Calculated properties

SrTiO3/SrHfO3 superlattice (perovskite structure, (110) orientation), 1 and 3 cation planes in turn, stress-free by DFT-LDA (remark: not checked against measurements) → ΔEf w.r.t. 0.25 SrTiO3 + 0.75 SrHfO3 (both perovskite) 56.6 meV per formula unit